First-principles data

- amorphous SiO2, tungsten-on-silicon substitution (W_Si), average over sites, Fermi level at the valence band maximum, μ_W from bcc W and μ_Si from elemental Si: DFT-r2SCAN (remark: the same calculation in HSE06 failed its lab check; a learned potential made the glass) formation energy of the defect with charge +2 0.56 eV, formation energy of the defect with charge +1 1.95 eV, formation energy of the defect with charge 0 5.25 eV, formation energy of the defect with charge -1 10.35 eV
- amorphous HfO2, germanium-on-hafnium substitution (Ge_Hf), site-averaged, EF at the VBM, chemical potentials referenced to elemental Ge and hcp Hf: DFT-r2SCAN (remark: the same calculation in HSE06 failed its lab check; a learned potential made the glass) formation energy of the defect with charge +1 6.47 eV, formation energy of the defect with charge 0 6.70 eV, formation energy of the defect with charge -1 9.78 eV, formation energy of the defect with charge -2 11.89 eV